* hydroxylated (-111)-oriented monoclinic HfO2 surface with 2.3 × 10¹⁴ terminal and 2.3 × 10¹⁴ bridging OH per cm², band of the Hf-O stretch of OH bonded to Hf (one mode per cell) at the reacting site before the step O-H* + TiCl4 → O-TiCl3* + HCl, 1.3 nm² surface cell: rev-vdW-DF2 (remark: not checked against measurements; less sure, as it couples to atoms that were held) IR intensity per cell with the field normal to the surface 26 km/mol
* adsorbate-free Mo(110), band of the symmetric Mo-Cl stretch of Cl bonded to three Mo (mixed with the symmetric W-Cl stretch of Cl bonded to Mo and W; one mode per cell) at the reacting site before the step WCl4* → WCl3* + Cl* (earlier: WCl5 dissociates at its bond to Cl), 1.1 nm² surface cell: GGA-PBEsol (remark: not checked against measurements) IR intensity per cell with the field normal to the surface 1.8 km/mol
* Q³ α-cristobalite SiO2(101) surface (4.9 SiOH nm⁻²), band of the O-H stretch of OH bonded to Hf and Si (one mode per cell) at the reacting site after the step Hf-O-H* + SiH(NMe2)3 → Hf-O-SiH(NMe2)2* + HNMe2 (earlier: HfCl4 binds at O-H and loses Cl as HCl, then H2O replaces the grafted group's Cl with OH, releasing HCl (three times)), 1.6 nm² surface cell: GGA-PBEsol (remark: not checked against measurements; the product may have lower forms) IR intensity per cell with the field normal to the surface 12 km/mol
* adsorbate-free InP(110), band of the antisymmetric C-H stretch of CH3 bonded to N (the lower in wavenumber of 2 such; one mode per cell) at the reacting site after the step SiMe3(NMe2) → SiMe3* + NMe2*, 1.5 nm² surface cell: rev-vdW-DF2 (remark: not checked against measurements; the product may have lower forms) IR intensity per cell with the field normal to the surface 61 km/mol
* clean Si(001)-2×1, band of the rock of BH2 bonded to C and Si (mixed with the antisymmetric Si-C stretch of C bonded to B and three Si; one mode per cell) at the reacting site after the step BH3(g) → BH2* + H* (at the two atoms of one dimer (bare Si and bare C)), 2.4 nm² cell: r²SCAN+rVV10 (remark: not checked against measurements; the product may have lower forms) IR intensity per cell with the field normal to the surface 0.0 km/mol
* (0001) surface of β-Si3N4 bearing 6.0 NH2 and 6.0 NH per square nanometer, band of the rock of NH2 bonded to Si (mixed with the bend of CH bonded to two C and Ru; 2 modes per cell) at the reacting site after the step N-H* + Ru(EtCp)(dmpd) → N-Ru(EtCp)* + Hdmpd (dmpd = 2,4-dimethylpentadienyl), 1.5 nm² surface cell: GGA-PBEsol (remark: not checked against measurements; the product may have lower forms; rough, from few k-points) I_IR per cell (in-plane, x + y) 290 km/mol
* bare Ru(0001), band of the antisymmetric W-F stretch of F bonded to Ru and W (the lower in wavenumber of 2 such; one mode per cell) at the reacting site after the step WF6 → WF5* + F*, 1.0 nm² cell: GGA-PBEsol (remark: not checked against measurements; the product may have lower forms) IR intensity per cell with the field normal to the surface 0.1 km/mol
* OH-terminated 4H-SiC(0001) (one OH per surface Si atom), band of the Si-O stretch of OH bonded to Si (the lower in wavenumber of 2 such; 8 modes per cell) at the reacting site before the step O-H* + MoO2Cl2 → O-MoO2Cl* + HCl, 1.0 nm² surface cell: GGA-PBEsol (remark: not checked against measurements; an idealized termination; rough, from few k-points) I_IR per cell (in-plane, x + y) 180 km/mol
* adsorbate-free Rh(111), band of the up-and-down vibration of H bonded to three Rh (4 modes per cell) at the reacting site after the step SiH3* → SiH2* + H* (earlier: SiH4 dissociates at its bond to H), 1.0 nm² surface cell: GGA-PBEsol (remark: not checked against measurements; two H had left the Si atom beforehand, which the equation doesn't show; the product may have lower forms) IR intensity per cell with the field normal to the surface 0.1 km/mol
* OH-terminated amorphous InGaZnO4 (6.9 OH nm⁻²), band of the symmetric Si-Cl stretch of Cl bonded to Si (the 2nd highest in wavenumber of 3 such; one mode per cell) at the reacting site before the step O-H* + O-Si(SiCl3)Cl2* → (O)2Si(SiCl3)Cl* + HCl (earlier: Si2Cl6 binds at O-H and loses Cl as HCl; SiCl3 = trichlorosilyl), 1.2 nm² surface cell: r²SCAN+rVV10 (remark: not checked against measurements; one small patch, and a learned potential made the glass) IR intensity per cell with the field normal to the surface 18 km/mol
* H-saturated Ge(100)-2×1 (two H per dimer, one on each Ge), band of the twist of CH2 bonded to C and N (3 modes per cell) at the reacting site after the step Ge-H* + Hf(NEtMe)4 → Ge-Hf(NEtMe)3* + HNEtMe, 1.3 nm² surface cell: r²SCAN+rVV10 (remark: not checked against measurements; the product may have lower forms) IR intensity per cell with the field normal to the surface 1.5 km/mol
* adsorbate-free Ir(111), band of the symmetric C-H stretch of CH3 bonded to Al and Ir (one mode per cell) at the reacting site before the step Cl* + AlMe2* → AlMe2Cl (earlier: AlMe2Cl monomer dissociates at its bond to Cl), 1.0 nm² surface cell: GGA-PBEsol (remark: not checked against measurements) IR intensity per cell with the field normal to the surface 4.2 km/mol
* hydroxylated bixbyite In2O3(111) slab carrying 3.4 bridge-bonded OH per nm², band of the antisymmetric Hf-Cl stretch of Cl bonded to Hf (mixed with the antisymmetric In-O stretch of OH bonded to three In; the lower in wavenumber of 2 such; one mode per cell) at the reacting site after the step O-H* + HfCl4 → O-HfCl3* + HCl, 1.8 nm² surface cell: GGA-PBEsol (remark: not checked against measurements; the product may have lower forms; less sure, as it couples to atoms that were held) IR intensity per cell with the field normal to the surface 0.8 km/mol
* AlN(10-10) with 1 ML NH2 atop surface Al and 1 ML H atop surface N (one per site), band of the bend of NH bonded to Al and Hf (mixed with the Al-N stretch of NH2 bonded to Al; the lower in wavenumber of 2 such; one mode per cell) at the reacting site after the step N-H* + HfCl4 → N-HfCl3* + HCl, 0.9 nm² surface cell: HSE06-D3(BJ) (remark: not checked against measurements; this method's intensities are noisy here, and weak ones by twofold or more; the product may have lower forms) IR intensity per cell with the field normal to the surface 11 km/mol
* adsorbate-free W(110), band of the C-H stretch of CH bonded to two C and W (mixed with the C-H stretch of CH bonded to two C and two W; the 3rd highest in wavenumber of 3 such; one mode per cell) at the reacting site after the step aniline → NHPh* + H* (aniline dissociates at a bond to H), 1.1 nm² surface cell: rev-vdW-DF2 (remark: not checked against measurements; the product may have lower forms) IR intensity per cell with the field normal to the surface 0.0 km/mol
* hydroxylated α-Al2O3(0001) (15.3 bridging OH/nm²), band of the Al-O stretch of OH bonded to two Al (one mode per cell) at the reacting site after the step O-HfCl3* + H2O → O-HfCl2(OH)* + HCl (earlier: HfCl4 binds at O-H and loses Cl as HCl), 1.4 nm² surface cell: rev-vdW-DF2 (remark: not checked against measurements; the product may have lower forms; less sure, as it couples to atoms that were held) IR intensity per cell with the field normal to the surface 3.9 km/mol